| crystal | space group | method | electron effective mass m* [m0] |
|---|---|---|---|
| BaAg2O2 | I4_1/amd | r2SCAN | 0.84 |
| C3H6N4O5 | P2_1/c | r2SCAN+rVV10 | 8.90 |
| Mg2O(SO4) | C2/m | r2SCAN | 0.51 |
| Rb4KCuSb2 | R-3m | r2SCAN+rVV10 | 0.22 |
| Sr5CaSe6 | C2/m | r2SCAN+rVV10 | 0.40 |
| AuF3 | P6_122 | r2SCAN+rVV10 | 2.70 |
| Cs3Mn2Cl2F5 | I4/mmm | r2SCAN+U | 0.48 |
| K5NaH6 | C2/m | r2SCAN | 0.58 |
| BaZn2As2 | Fddd | r2SCAN+rVV10 | 0.29 |
| MnInAlSe4 | I-4 | r2SCAN+rVV10 | 0.33 |
| AgNiRuF6 | P-31c | r2SCAN+U | 31.00 |
| FrNd(SO4)2 | P-3 | r2SCAN | 1.90 |
| Y3In3ZrSe8 | R-3m | r2SCAN+rVV10 | 0.72 |
| Cs2BeSiS4 | Fddd | r2SCAN+rVV10 | 0.83 |
| tetragonal BiCoO3 | P4mm | r2SCAN+U | 3.80 |
| SrCa3Se4 | Cmmm | r2SCAN+rVV10 | 0.41 |
| LiAcSbH | P3m1 | r2SCAN | 0.34 |
| Ca2NbWO6 | P2_1/c | r2SCAN+U | 1.10 |
| Ga3VO7 | R3m | r2SCAN | 8.20 |
| Na2Ba4Ru2O11 | Amm2 | r2SCAN | 9.00 |
| BaZr4N6 | Cmcm | r2SCAN | 0.88 |
| AgCuPO4 | I-4 | r2SCAN | 4.00 |
| CaW2O6 | C2/m | r2SCAN+U | 3.60 |
| AlNbCl8 | Cmcm | r2SCAN+rVV10 | 8.40 |